DFT results

Q: What does PBEsol+DMFT at 600 K give for NiLuO₃ (P2₁/c, no. 14)?
A: The share of one kind of magnetic ion in the states at the poorer edge of the gap by DMFT is 12 %.

Q: What does PBEsol+DMFT at 600 K give for Ti₂Y₂CaO₇ (Cm, no. 8) (double counting: following, bands: pbesol, kelvin: 600)?
A: The share of one kind of magnetic ion in the states at the poorer edge of the gap by DMFT is 83 %.